- CH3CH2CH3 adsorbed on Al-terminated Ni2Al3(10-11): optB88-vdW//rev-vdW-DF2 (remark: the same calculation in rev-vdW-DF2 missed its lab check) adsorption energy, with more negative values meaning stronger binding -0.37 eV, formation energy relative to CH4(g) and H2(g) 0.97 eV
- indium gallium zinc oxide (space group P2/m), defect pair of Zn-site Al and an In-site vacancy (Al_Zn–V_In), with its cations ordered, on the In site with 6 O neighbours at a mean 2.19 Å, net spin 1 μB at charge +1 and 2 μB at charge 0, in a metastable form at charge +1: hybrid DFT (HSE06) (remark: the same atoms are lower as another defect; may be a broken-symmetry spin state; one charge is never the lowest (negative U); the spin is unsure; such energies were too low in their lab check) vertical emission energy for radiative capture of an electron by the defect in charge state +1 1.28 eV, Franck-Condon photoionization energy for hole release from charge +1 1.74 eV
- single S adatom on monolayer h-BN: HSE06//r2SCAN+rVV10 (remark: the same calculation in r2SCAN+rVV10 missed its lab check on barriers; assumes that the spin changes freely along the path) activation energy for adatom hopping along the easiest direction 0.558 eV
- clean (10-10) surface of GaN following HBr adsorption to a coverage of 9.1 molecules/nm², removal of one surface atom as GaBr3(g), 0.99 nm² cell: r2SCAN+rVV10 (remark: not checked against measurements; a rebuilt layer, which a real surface needn't reach; an upper bound) removal energy of the most easily removed site found, with surface species providing any ligands 0.69 eV
- unpassivated germanium (100) in the p(2×2) tilted-dimer structure, N atom (bonded to 2 C and Si) of intact adsorbed SiH(NMe2)3, coverage 0.78 per nm²: r2SCAN ΔSCF on r2SCAN+rVV10 geometries (remark: its lab check passed, but had no case like this) N 1s BE (vs. E_vac of the adsorbate-free surface, one-point calibration to experiment) 404.84 eV
- Gd,F-codoped polar orthorhombic Hf0.5Zr0.5O2 (Pca2₁) with Gd on 12.5% of cation sites and F on 6.25% of anion sites, stress-free, one quasi-random Hf14Zr14Gd4O60F4 cell, lowest unconstrained path found for polarization reversal in 32 formula units: DFT (PBEsol) (remark: not checked against measurements; may be too low) polarization switching barrier 42.6 meV per formula unit
- hexagonal La2O3 (space group P-3m1), N on O's site next to Zr on La's site, charge +1, spin 1/2, on the O site with 6 La at a mean 2.73 Å, about C1 symmetry, nucleus: La with 6 O at 2.35 to 2.72 Å and 1 N at 2.76 Å, 2.76 Å from the atom with the most spin: hybrid DFT (HSE06) (remark: this charge is never the stable one; the isotropic part lacks core polarization) ¹³⁹La A-tensor principal component (smallest in magnitude) -8.34 MHz, principal ¹³⁹La hyperfine coupling of second-largest magnitude -12.4 MHz, lanthanum-139 principal hyperfine constant Azz (largest in magnitude) -14.7 MHz
- rutile SnO2 with 3.1 substitutions per nm² (2 F for one O) on its originally clean (110) facet, reaction O(surface) + 2 HF(g) → 2 F(surface) + H2O(g), 1.29 nm² cell: r2SCAN+rVV10 (remark: not checked against measurements; sensitive to the slab's thickness) mean ΔE_rxn from zero up to this coverage -2.03 eV, incremental reaction energy, averaged from 2.3 per nm² up to this coverage -1.66 eV
- pseudomorphic Si0.5Ge0.5 on Si(001), Si atom (bonded to 4 Si at 2.34 to 2.43 Å; 2.3 Å from the defect's centre; 2.0 Å into the Si from the interface) at a Si vacancy (charge -1; spin moment 1 μB; 3.4 Å into the Si from the interface) in a stack: HSE06 ΔSCF (remark: atoms' shifts narrowly missed their lab check; one small model of the interface; the mean of any spin-split line; atoms move off their sites; the frozen core made Si's shifts 12% too large in test molecules) change in the same atom's Si 2p binding energy on introducing the defect -0.34 eV
- indium(III) phosphide, defect pair of P-site C and a P-site vacancy (C_P–V_P), in its lowest form at each charge: hybrid DFT (HSE06) CTL (+2/0) referenced to the valence band edge, cell volume changed hydrostatically by -1.5% 0.362 eV, CTL (+2/0) referenced to the valence band edge, cell volume changed hydrostatically by +1.5% 0.577 eV, thermodynamic transition level +2/0 above the valence band edge for -2% biaxial strain on (001), in the most stable defect orientation 0.230 eV, thermodynamic transition level +2/0 above the valence band edge for +2% biaxial strain on (001), in the most stable defect orientation 0.461 eV, thermodynamic transition level (+2/0) relative to the valence band maximum, uniaxial stress along [110] giving -1% strain, energetically preferred orientation 0.359 eV, thermodynamic transition level (+2/0) relative to the valence band maximum, uniaxial stress along [110] giving +1% strain, energetically preferred orientation 0.468 eV
- water attack on cluster-modeled SiO2 (Si(OSiH3)(OH)2-OH) with Si-O bond rupture in aqueous solution, 3 further explicit waters, in pure water, associative path: DLPNO-CCSD(T)/CBS//B3LYP-D4 plus ωB97M-V/SMD solvation (remark: this method missed its lab check; in ωB97M-V/SMD it lies below a neighboring minimum, so is no barrier from that side) Gibbs free energy of TS2 (2 H transfers) relative to the separated reactants at 25 °C 93.9 kJ mol⁻¹, free energy at 25 °C of the third activated complex (2 hydrogen transfers) with the separated reactants taken as zero 94.7 kJ mol⁻¹
- AlSb (space group F-43m), Sc on Al's site: r2SCAN+rVV10 with HSE06 band edges stable dopant charge state q (the only one) 0.00 e
- HfO2 (space group Pca21), C on O's site next to N on O's site, in its lowest form at each charge: hybrid DFT (HSE06) (remark: its two charges lie on unlike sites or axes; not checked against measurements) (3+/1+) CTL above the VBM 2.90 eV, ∂(ε(+3/+1) − E_VBM)/∂P -7 meV/GPa, pressure derivative of the (+3/+1) level depth below the conduction-band minimum 16 meV/GPa
- dissociation of Mo(PF3)2* into Mo(PF3)* and PF3* on Mo/N-terminated β-Mo2N(001): optB88-vdW//rev-vdW-DF2 (remark: this method puts whole depositions too far uphill) reaction energy at infinite separation of the adsorbed species 0.45 eV
- non-crystalline HfO2 confined between the (001) faces of two Ti3AlC electrodes, O atom (bonded to 1 Ti at 1.95 Å and 3 Hf at 2.03 to 2.70 Å; 2.8 Å from the defect's centre; 1.9 Å into the amorphous HfO2 from the electrode's outer plane) at interstitial N (0.3 Å outside the electrode's outer plane) in a stack: r2SCAN ΔSCF (remark: atoms' shifts narrowly missed their lab check; one small model of the interface; the stack's own moments are left out; the oxide's binding energies are probably too high) O 1s CEBE (zero at EF, scale calibrated to one measured line) 531.20 eV
- rearranged clean β-Si3N4(0001) following N → 3 Br substitution at 0.7 sites/nm², reaction N(surface) + 3/2 Br2(g) → 3 Br(surface) + 1/2 N2(g), 1.50 nm² cell: HSE06//r2SCAN+rVV10 (remark: not checked against measurements; a rebuilt layer, which a real surface needn't reach; its edge-sharing tetrahedra may be unusually reactive) mean ΔE_rxn from zero up to this coverage -6.53 eV